{"formula": "La4 Rh2 Ru1", "sg": "C2/m", "xc": "r2SCAN", "remark": "metallic, and in good metals electrons carry most of the heat", "Wiedemann–Franz estimate of κe at room temperature [W/(m K)]": 10, "ratio of bulk modulus to shear modulus": 3.58, "longitudinal elastic wave velocity (vl) [km/s]": 3.24, "shear sound velocity [km/s]": 1.46, "mean acoustic wave velocity [km/s]": 1.65, "Debye temperature [K]": 166, "minimum phonon thermal conductivity [W/(m K)]": 0.39}
{"formula": "C14H10O10", "sg": "P-1", "xc": "r2SCAN+rVV10 shifted to the HSE06 gap", "direct absorption onset at α = 1 μm⁻¹ [eV]": 2.80, "calculated absorption onset energy minus bandgap [eV]": 0.05, "direct absorption onset at α = 10 μm⁻¹ [eV]": 2.81, "direct-transition absorption coefficient α(589 nm) [per μm]": 0.00, "maximum theoretical PV efficiency for a 0.5-micrometer-thick absorber (direct absorption only) [%]": 7.0}
{"formula": "C₁₅H₁₄N₄O₄", "sg": "P1̄", "xc": "HSE06", "calculated Eg [eV]": 2.56}
{"formula": "Al1 Sn3 Sr2 Zn4", "sg": "P4̄m2", "xc": "r2SCAN", "number of 5p electrons per tin atom in filled states": 3.9, "normalized first moment of the occupied Sn 5p projected density of states about EF [eV]": -2.78}
{"formula": "Cs1 Cu1 Se4", "sg": "P2₁2₁2₁", "xc": "r2SCAN+rVV10 shifted to the HSE06 gap", "refractive index n along [100] at λ = 589 nm": 4.26, "refractive index n along [010] at λ = 589 nm": 3.29, "index of refraction for c-polarized light (589 nm)": 2.60}
{"formula": "Ba2 Pd3", "sg": "Cmce", "xc": "r2SCAN", "closest Pd–Pd contact distance [Å]": 2.74, "Ba–Pd nearest-neighbor distance [Å]": 3.25}
{"formula": "Ag1 La3 Zn2", "sg": "P4/mmm", "xc": "r2SCAN", "plasma energy ħω_p [eV]": 3.70, "RMS Fermi velocity [×10⁵ m/s]": 3.93, "resistivity–mean free path product (ρλ) [×10⁻¹⁶ Ω m²]": 16.5, "lowest plasma frequency ωp [eV]": 3.09, "maximum plasma energy ħω_p [eV]": 3.97, "ρλ product along the best axis [×10⁻¹⁶ Ω m²]": 15.0}
{"formula": "C₆H₄N₂O₅", "sg": "P2₁2₁2₁", "xc": "r2SCAN+rVV10", "electron effective mass along a [m₀]": 2.4, "electron effective mass along c [m₀]": 15, "conduction-band effective mass along b [m₀]": 15}
{"formula": "Ge2 Rb2 S5", "sg": "C2/c", "xc": "r2SCAN+rVV10", "elastic stiffness constant C11 [GPa]": 29.5, "elastic stiffness constant C12 [GPa]": 12.8, "elastic stiffness constant C13 [GPa]": 12.2, "elastic stiffness constant C22 [GPa]": 27.1, "elastic stiffness constant C23 [GPa]": 11.1, "elastic stiffness constant C33 [GPa]": 29.1}
{"formula": "Ti5CoAs2", "sg": "I4/mcm", "xc": "r2SCAN", "EFG Vzz (Co) [×10²¹ V/m²]": -0.22, "ηQ(Co)": 0.00, "Co NQCC (absolute value) [MHz]": 2.22, "highest Co NQR frequency [MHz]": 0.476, "EFG Vzz (As) [×10²¹ V/m²]": 9.27, "ηQ(As)": 0.94}
{"formula": "C7H5FN2S", "sg": "P21/c", "xc": "HSE06", "calculated Eg [eV]": 4.25}
{"formula": "F6 Ni1 Pt1", "sg": "P3̄1c", "xc": "r2SCAN+U", "electron effective mass m* [m₀]": 3.50}
{"formula": "Ni1 Rh1 Y2", "sg": "P4/mmm", "xc": "r2SCAN", "ε1 at 633 nm": -4.3, "absorptive part ε2 of the complex permittivity for 633 nm light": 9.6}
{"formula": "La1 O1 Se2 Ti1", "sg": "C2/m", "xc": "r2SCAN", "elastic stiffness constant C46 [GPa]": 2.7}
{"formula": "Co5 Sc4 Zr1", "sg": "P4/mmm", "xc": "r2SCAN", "lightness in the CIE L*a*b* color space": 74, "color coordinate a*": -2, "yellowness (b*)": -4, "chroma in the CIE L*a*b* colour space": 5}
{"formula": "Cu1 Fe2 Mn1 N1", "sg": "P4/mmm", "xc": "r2SCAN", "plasma energy ħω_p [eV]": 3.19, "RMS Fermi velocity [×10⁵ m/s]": 3.48, "resistivity–mean free path product (ρλ) [×10⁻¹⁶ Ω m²]": 19.8, "lowest plasma frequency ωp [eV]": 2.99, "maximum plasma energy ħω_p [eV]": 3.55, "ρλ product along the best axis [×10⁻¹⁶ Ω m²]": 16.5}